DFT results

ordered W₀.₅Mo₀.₅O₃ (No. 4), +2.25% uniaxial strain along [100] by r2SCAN meta-GGA (remark: doubtful: the cells may differ in a second way, such as a distortion that only some of them made, so their differences needn't come from the stated change) => calculated E_gap 1.71 eV
SnSi7 (Pm), on the lattice of GeSi7 by DFT (PBE) => calculated E_gap 0.00 eV